Crystal, Symmetry, Case, Functional, Remark, E_surf [J/m^2]
(100)-oriented lithium orthothiophosphate surface, No. 121, 13.9 Å slab, PW91, doubtful: it includes the strain energy of another functional's geometry, 0.45
(110)-oriented ordered Mg0.5Cd0.5Se surface, No. 122, 4.2 Å slab, MACE-MPA-0 (machine-learned potential), -, 0.30